Calculated properties

Au₂SnZn₄ [P4₂/mnm] was studied in r²SCAN, where its interband ε2 (0.5 eV) equals 155, its interband ε2 (0.75 eV) equals 128, its interband ε2 (1 eV) equals 72, its interband ε2 (1.25 eV) equals 45, its interband ε2 (1.5 eV) equals 37 and its interband ε2 (2 eV) equals 22.
Within r2SCAN+rVV10, As₂RhSr₂ [C2/m] is found to have an interband ε2 (0.5 eV) of 31, an interband ε2 (0.75 eV) of 20, an interband ε2 (1 eV) of 15, an interband ε2 (1.25 eV) of 14, an interband ε2 (1.5 eV) of 8.4 and an interband ε2 (2 eV) of 6.7.
CuMg₄O₅ [I4/mmm] was studied in r2SCAN+U, where its interband ε2 (0.5 eV) equals 0.00, its interband ε2 (0.75 eV) equals 0.18, its interband ε2 (1 eV) equals 0.88, its interband ε2 (1.25 eV) equals 0.93, its interband ε2 (1.5 eV) equals 1.0 and its interband ε2 (2 eV) equals 0.84.
Co₂RuTa [P4/mmm] was studied in r²SCAN, where its interband ε2 (0.5 eV) equals 64, its interband ε2 (0.75 eV) equals 37, its interband ε2 (1 eV) equals 33, its interband ε2 (1.25 eV) equals 30, its interband ε2 (1.5 eV) equals 31 and its interband ε2 (2 eV) equals 35.
AgAu₄Cu₅ [P4/mmm] was studied in r²SCAN, where its interband ε2 (3 eV) equals 6.5 and its interband ε2 (5 eV) equals 4.7.
BaO₁₂Pd₃Rh₄ [Im3̄] was studied in r²SCAN, where its interband ε2 (3 eV) equals 9.2 and its interband ε2 (5 eV) equals 6.8.
Cs2AgI [Cmcm] was studied in r2SCAN+rVV10, where its interband ε2 (3 eV) equals 2.8 and its interband ε2 (5 eV) equals 1.5.
Ag3Au12Zn [P4/mmm] was studied in r²SCAN, where its interband ε2 (0.5 eV) equals 85, its interband ε2 (0.75 eV) equals 23, its interband ε2 (1 eV) equals 10, its interband ε2 (1.25 eV) equals 5.9, its interband ε2 (1.5 eV) equals 4.0 and its interband ε2 (2 eV) equals 2.0.
Within r²SCAN, Au₃La₂PdSn₂ [P3m1] is found to have an interband ε2 (3 eV) of 12 and an interband ε2 (5 eV) of 7.7.
Within r2SCAN+rVV10, CaSb₃ [C2/m] is found to have an interband ε2 (3 eV) of 19 and an interband ε2 (5 eV) of 7.9.
Mg3RhAu2 [P4/mmm] was studied in r²SCAN, where its interband ε2 (0.5 eV) equals 82, its interband ε2 (0.75 eV) equals 74, its interband ε2 (1 eV) equals 40, its interband ε2 (1.25 eV) equals 26, its interband ε2 (1.5 eV) equals 23 and its interband ε2 (2 eV) equals 11.
AsNi₆Sn [P4/mmm] was studied in r²SCAN, where its interband ε2 (3 eV) equals 9.5 and its interband ε2 (5 eV) equals 8.7.
AlCa₂Ga₂ [C2/m] was studied in r²SCAN, where its interband ε2 (0.5 eV) equals 29, its interband ε2 (0.75 eV) equals 22, its interband ε2 (1 eV) equals 21, its interband ε2 (1.25 eV) equals 26, its interband ε2 (1.5 eV) equals 26 and its interband ε2 (2 eV) equals 20.
Ga₁₂HfY₃ [P4/mmm] was studied in r²SCAN, where its interband ε2 (3 eV) equals 15 and its interband ε2 (5 eV) equals 7.2.
GaLaRh [P4/nmm] was studied in r²SCAN, where its interband ε2 (0.5 eV) equals 27, its interband ε2 (0.75 eV) equals 32, its interband ε2 (1 eV) equals 25, its interband ε2 (1.25 eV) equals 21, its interband ε2 (1.5 eV) equals 25 and its interband ε2 (2 eV) equals 20.
Ba₃NiSr [Pm3̄m] was studied in r²SCAN, where its interband ε2 (0.5 eV) equals 26, its interband ε2 (0.75 eV) equals 33, its interband ε2 (1 eV) equals 23, its interband ε2 (1.25 eV) equals 21, its interband ε2 (1.5 eV) equals 15 and its interband ε2 (2 eV) equals 13.
Within r²SCAN, InMg₂Zr [P4/mmm] is found to have an interband ε2 (0.5 eV) of 29, an interband ε2 (0.75 eV) of 23, an interband ε2 (1 eV) of 22, an interband ε2 (1.25 eV) of 24, an interband ε2 (1.5 eV) of 21 and an interband ε2 (2 eV) of 15.
Within r²SCAN, As₄Cu₃La₂Pt [P4̄m2] is found to have an interband ε2 (0.5 eV) of 44, an interband ε2 (0.75 eV) of 28, an interband ε2 (1 eV) of 17, an interband ε2 (1.25 eV) of 15, an interband ε2 (1.5 eV) of 18 and an interband ε2 (2 eV) of 21.
Within r²SCAN, IrInGa [Pnma] is found to have an interband ε2 (0.5 eV) of 28, an interband ε2 (0.75 eV) of 23, an interband ε2 (1 eV) of 25, an interband ε2 (1.25 eV) of 19, an interband ε2 (1.5 eV) of 18 and an interband ε2 (2 eV) of 16.
Within r²SCAN, In₃PdPt₂Y₃ [P6̄2m] is found to have an interband ε2 (3 eV) of 11 and an interband ε2 (5 eV) of 7.6.
Y4Mg7Si6 [C2/m] was studied in r²SCAN, where its interband ε2 (3 eV) equals 17 and its interband ε2 (5 eV) equals 7.6.
Sc3Mg2Pd2 [C2/m] was studied in r²SCAN, where its interband ε2 (3 eV) equals 8.6 and its interband ε2 (5 eV) equals 7.6.
Within r²SCAN, ordered NiIn₀.₂Al₀.₈ [P4/mmm] is found to have an interband ε2 (0.5 eV) of 16, an interband ε2 (0.75 eV) of 9.2, an interband ε2 (1 eV) of 5.6, an interband ε2 (1.25 eV) of 5.0, an interband ε2 (1.5 eV) of 5.0 and an interband ε2 (2 eV) of 7.7.
AlCaNi₂ [P6₃/mmc] was studied in r²SCAN, where its interband ε2 (3 eV) equals 8.5 and its interband ε2 (5 eV) equals 2.9.